Calculated properties

compound & symmetry & theory & result \\
\hline
Al4AsP3 & Amm2 & r2SCAN meta-GGA & mass density 2.719 g/cm3; average nearest-neighbor distance ⟨dNN⟩ 2.379 Å; lattice parameter a 3.905 Å; lattice parameter b 7.811 Å; unit cell dimension c 11.04 Å; average distance from the As site to its 4 nearest neighbors 2.428 Å \\
Zn5SeTe4 & Imm2 & r2SCAN meta-GGA & mass density 5.567 g/cm3; average nearest-neighbor distance ⟨dNN⟩ 2.573 Å; lattice parameter a 4.266 Å; lattice parameter b 21.32 Å; unit cell dimension c 6.011 Å; average distance from the Zn site to its 4 nearest neighbors 2.610 Å \\
Ir3Ni3Ge2Si & P-62m & r2SCAN meta-GGA & mass density 13.41 g/cm3; average nearest-neighbor distance ⟨dNN⟩ 2.339 Å; lattice parameter a 5.987 Å; unit cell dimension c 3.695 Å; average distance from the Ir site to its 11 nearest neighbors 2.689 Å \\
MnFe2Al2In & I4/mmm & DFT (PBEsol) & mass density 7.052 g/cm3; average nearest-neighbor distance ⟨dNN⟩ 2.539 Å; lattice parameter a 4.052 Å; unit cell dimension c 19.24 Å; mean nearest-neighbour (NN) distance of aluminum for a coordination number of 8 2.558 Å; mean nearest-neighbour (NN) distance of indium for a coordination number of 8 2.646 Å \\
Hg2Zn3S3Se2 & R3m & r2SCAN meta-GGA & mass density 6.082 g/cm3; average nearest-neighbor distance ⟨dNN⟩ 2.409 Å; lattice parameter a 4.007 Å; unit cell dimension c 50.17 Å; average distance from the Hg site to its 4 nearest neighbors 2.580 Å \\
Li2SiSSe2 & Imm2 & HSE06 hybrid DFT & mass density 3.015 g/cm3; average nearest-neighbor distance ⟨dNN⟩ 2.308 Å; lattice parameter a 3.679 Å; lattice parameter b 11.88 Å; average distance from the Si site to its 4 nearest neighbors 2.245 Å \\
YAgTeSe & Cmm2 & r2SCAN meta-GGA & mass density 6.175 g/cm3; average nearest-neighbor distance ⟨dNN⟩ 2.830 Å; lattice parameter a 9.458 Å; lattice parameter b 10.37 Å; unit cell dimension c 4.423 Å; mean nearest-neighbour (NN) distance of selenium for a coordination number of 5 2.863 Å \\
Li7O2I3 & I4/mmm & DFT (PBEsol) & mass density 3.946 g/cm3; average nearest-neighbor distance ⟨dNN⟩ 2.197 Å; lattice parameter a 4.080 Å; unit cell dimension c 23.33 Å; mean distance between the I site and its first-shell neighbors 2.983 Å \\
MnRhPtAl & F-43m & r2SCAN meta-GGA & mass density 11.20 g/cm3; average nearest-neighbor distance ⟨dNN⟩ 2.635 Å; lattice parameter a 6.084 Å; average distance from the Rh site to its 8 nearest neighbors 2.635 Å \\
Zr2SnPtS8 & P3m1 & r²SCAN+rVV10 & mass density 4.783 g/cm3; average nearest-neighbor distance ⟨dNN⟩ 2.522 Å; lattice parameter a 3.635 Å; unit cell dimension c 22.84 Å; average distance from the Zr site to its 6 nearest neighbors 2.557 Å \\
Nb3WNi2Al6 & R3m & r2SCAN meta-GGA & mass density 7.083 g/cm3; average nearest-neighbor distance ⟨dNN⟩ 2.555 Å; lattice parameter a 5.081 Å; unit cell dimension c 23.34 Å; mean nearest-neighbour (NN) distance of tungsten for a coordination number of 16 2.941 Å; mean nearest-neighbour (NN) distance of niobium for a coordination number of 16 2.954 Å \\
Ca3Ga3Ge2SbO14 & P321 & HSE06 hybrid DFT & mass density 4.642 g/cm3; average nearest-neighbor distance ⟨dNN⟩ 1.876 Å; lattice parameter a 8.196 Å; unit cell dimension c 5.045 Å; average distance from the Ca site to its 8 nearest neighbors 2.586 Å \\